First-principles data

Formula  Functional  Remark  Result
InP (110) (F$\bar{4}$3m)/CuI (110) (F$\bar{4}$3m) heterostructure  r2SCAN+rVV10  not checked against measurements  valence-band edge of the film above that of the substrate -0.74 eV; conduction-band edge of the film above that of the substrate -1.22 eV
P63/m Si3N4(10-10) on R-3m Bi2Te2Se(0001)  r2SCAN+rVV10 with HSE06 band edges  -  valence-band edge of the film above that of the substrate -1.24 eV